Computed values

When Nb2PtNi (Cmmm) is calculated with DFT-LDA, the atomic volume is 14.6 A^3/atom.
When BaCuInSn (R3m) is calculated with GGA-PBEsol, the lowest zone-centre optic mode frequency (negative when imaginary) is 76.14 cm^-1, the phonon contribution to the basal-plane electrical resistivity at room temperature is 30.66 uOhm cm, the c-axis ρ_e-ph at room temperature is 98.26 uOhm cm, the electron-phonon interaction constant lambda is 0.368 and the conduction-electron mean free path at room temperature is 8.072 nm.
We ran r2SCAN meta-GGA on SbVZr (I4/mmm) and found that its lowest zone-centre optic mode frequency (negative when imaginary) is 93.96 cm^-1.
When Rb2NaAuO (P4/mmm) is calculated with WC, the m_e* is 0.35 m_0.
We ran r2SCAN meta-GGA on Al3GaIn2N6 (P31m) and found that its lowest zone-centre optic mode frequency (negative when imaginary) is 143.8 cm^-1, its direction-averaged optical dielectric constant is 5.265 and its polarization-averaged long-wavelength refractive index is 2.295.
We ran GGA-PBEsol on Hf2Zr2N3 (I4/mmm) (on the lattice of Hf2Nb2N3) and found that its phonon contribution to the basal-plane electrical resistivity at room temperature is 29.23 uOhm cm, its c-axis ρ_e-ph at room temperature is 24.51 uOhm cm, its electron-phonon interaction constant lambda is 0.556 and its conduction-electron mean free path at room temperature is 5.468 nm.
When ordered Sn0.25Si0.75 (P-6m2) is calculated with r2SCAN meta-GGA, the atomic volume is 23.4 A^3/atom.
When Nb5V2 (R-3m) is calculated with r2SCAN meta-GGA (remark: without LO-TO splitting), the ω_max(Γ) is 222 cm^-1.
We ran r2SCAN+rVV10 on KCu3O2 (P2) and found that its atomic volume is 15.3 A^3/atom.
We ran GGA-PBEsol on C2MoTa (P3m1) and found that its enthalpy of formation is -0.01 eV per atom.
We ran TASK on LiNa3O4Sr2 (Cm) (+1% biaxial strain in the (100) plane) and found that its calculated lowest direct bandgap is 5.341 eV.
We ran HSE06 hybrid DFT on Ag4Zn2Ga (Cmmm) and found that its calculated band gap is 0.00 eV.
When Ba2Mg2As2O (I4/mmm) is calculated with SevenNet-0 (machine-learned potential) (remark: doubtful: it relaxed to a cell whose proportions differ from the given one's by over 8%), the enthalpy of formation is -1.44 eV per atom.
When ordered Hf0.5Ti0.5O2 (I4_1md) (+1.2% uniaxial strain along [001]) is calculated with r2SCAN meta-GGA, the atomic volume is 11.5 A^3/atom.
When Bi4O4Se3 (Amm2) is calculated with HSE03, the calculated lowest direct bandgap is 1.439 eV.
When Pd2PtSc (P4/mmm) is calculated with WC+SOC, the calculated band gap is 0.00 eV.